Calculated properties

W (space group Im-3m, cubic), S_W at the unstable stacking fault along the 1/2[11-1] slip path on (112)
functional: r2SCAN
Bader charge of S (on the site nearest the fault plane): -1.08 e
distance from S to its nearest atom (on the site nearest the fault plane): 2.428 Å
Bader charge of S (far from the fault): -0.97 e
distance from S to its nearest atom (far from the fault): 2.439 Å
relaxation volume (far from the fault): -1.6 Å³

bare (0001) surface of α-Al2O3, ordered monolayer of the phosphonic acid C2H7O3P (R-PO(OH)2 → RPO3H* + H*, R = ethyl, H* on a surface anion), 2.56 molecules per square nanometre, with 1 in the computational cell
functional: rev-vdW-DF2
remark: not checked against measurements; protons moved, so the layer isn't quite the equation's product; includes a rearrangement of the surface
reaction energy per molecule (from the uncoated surface and the gas, negative if favourable): -4.54 eV
reaction energy per area (from the uncoated surface and the gas, negative if favourable): -11.6 eV/nm²

EtSH adsorbed on Si0.5Ge0.5(100)-(2×1), with one H on each dimer atom, coverage 0.82 per nm², intact
functional: HSE06-D3//r2SCAN+rVV10
remark: not checked against measurements; one random arrangement of the alloy
adsorption energy (negative if bound): -0.38 eV

the gas-phase reaction [TaH5]2 → 2 TaH5
functional: a collision-limit estimate on PBE0-D3(BJ)
remark: not checked against measurements
log10 of an upper bound on the high-pressure rate constant in s⁻¹ (200 °C): -15.2
log10 of an upper bound on the high-pressure rate constant in s⁻¹ (300 °C): -9.4
log10 of an upper bound on the high-pressure rate constant in s⁻¹ (400 °C): -5.2

NaCl-type AlN with Gd substituting 25% of the cations, relaxed lattice parameters and positions (zero stress), one Al36Gd12N48 SQS, no configurational averaging
functional: HSE06 on r2SCAN+rVV10 geometries
remark: the same calculation in r2SCAN+rVV10 missed its lab check
energy relative to the wurtzite phase: 406.6 meV per formula unit

wet chemical oxidation of the Ge-Si bond in SiGe (cluster model Ge(SiH3)(OH)2-SiH3) by aqueous Cl2, concerted oxidation with 3 additional explicit waters, etchant concentration 1 mol L⁻¹
functional: r2SCAN-D4/SMD//B3LYP-D4
remark: this method missed its lab check; the change with temperature is unreliable; ωB97M-V's barriers for Ge and SiGe are far above those from measured etch rates
log10 of the Eyring rate per bond in s⁻¹ (80 °C, 1 mol/L of etchant): 5.0

polar orthorhombic Hf0.5Zr0.5O2 (space group 29) with cation-site Yb at 18.8% and compensating O vacancies on 4.69% of the O sublattice, no applied stress, random alloy modelled by one Hf13Zr13Yb6O61 SQS, single-domain, axis convention: 1 the longest axis, 3 parallel to P on the fluorite-referenced branch
functional: r2SCAN
remark: not checked against measurements; the polar phase is strongly distorted
elastic constant C44: 70 GPa
elastic constant C55: 60 GPa
elastic constant C66: 85 GPa

elementary step HCOOH* + Br* → HCOO* + HBr* on Mo(321)
functional: r2SCAN+rVV10//rev-vdW-DF2
remark: not checked against measurements
reaction energy (each species adsorbed separately): 1.50 eV

interstitial oxygen in amorphous gallium zinc oxide (Ga:Zn = 1:1), at a site where it rests at charge 0 as a peroxide ion, with O bonded to Ga at 1.94 Å, Zn at 2.05 Å, Zn at 2.06 Å, and O bonded to Zn at 1.95 Å, Zn at 2.33 Å, Zn at 2.41 Å
functional: DD-PBE0
remark: a learned potential made the glass; not checked against measurements, and a related check on crystals missed; one site in one model
transition level below conduction band (0/-2): 1.85 eV
transition level above valence band (0/-2): 1.96 eV

TiP-type ZrAs, r2SCAN-optimized geometry
functional: HSE06
mean Fermi velocity: 5.56 ×10⁵ m/s

Re3Ge7 (space group Cmcm, orthorhombic), r2SCAN-optimized geometry with lattice parameters a < b < c
functional: PBEsol + Boltzmann transport with a constant relaxation time
remark: the same calculation in r2SCAN missed its lab check on Hall coefficients for a constant mean free path; so anisotropic that a polycrystal's value can lie far from the mean
ordinary weak-field Hall coefficient at 295 K (negative if electron-like) (field along a): -29.9 ×10⁻¹⁰ m³/C
ordinary weak-field Hall coefficient at 295 K (negative if electron-like) (field along b): -10.4 ×10⁻¹⁰ m³/C
ordinary weak-field Hall coefficient at 295 K (negative if electron-like) (field along c): -6.67 ×10⁻¹⁰ m³/C
ordinary weak-field Hall coefficient at 295 K (negative if electron-like) (averaged over directions): -15.7 ×10⁻¹⁰ m³/C

aqueous conversion of [MoF(OH)4(H2O)]⁻ (distorted octahedral, triplet) to [MoOF(OH)2(H2O)]⁻ (trigonal bipyramidal, singlet), water gained or lost referenced to the liquid
functional: PBE0-D3(BJ)/SMD//B3LYP-D4 with no outer waters
remark: not checked against measurements
standard Gibbs energy change at 25 °C: 31.9 kJ/mol

InGaZnO4 (amorphous, quench rate = 3 K/ps), In atom (bonded to 5 O; to 6 O without the defect; 3.10 Å from the defect) at interstitial H (charge +1; as a hydroxyl; nearest metals Ga at 2.3 Å, Ga at 2.6 Å, In at 2.8 Å, In at 3.1 Å and In at 3.1 Å)
functional: HSE06 on r2SCAN geometries
remark: such values missed their lab check, which had only other elements; a learned potential made the glass
quadrupole coupling C_Q of ¹¹⁵In: -229 MHz

zinc blende AlN co-doped with 16.7% Ca and 16.7% Hf on the cation sites, relaxed lattice parameters and positions (zero stress), one Al32Ca8Hf8N48 SQS, no configurational averaging
functional: r2SCAN
remark: not checked against measurements
energy relative to the wurtzite phase: 73.8 meV per formula unit

bare C54-TiSi2(001), inhibitor layer of aniline (bound by aniline → C6H6N* + H*), 1.57 nm² cell
functional: r2SCAN+rVV10
remark: this method missed its lab check on layers' densities and losses; the full layer is bonded otherwise than a lone molecule; the slab has a lower form
saturation coverage (until sites run out or further molecules gain over 1.0 eV less than the first): 4.5 molecules per nm²

N dangling bond (backed by two Si) with O in place of the N near the interface of Si4O5N2 on Si(001), z = 4.5 Å into amorphous Si4O5N2, with z = 0 at interface 2
functional: HISS
remark: one site in one model; not checked against measurements
passivation reaction energy (negative if exothermic) exchanging atoms with O2 molecules and N2 molecules (Fermi level at mid-gap of Si): -4.50 eV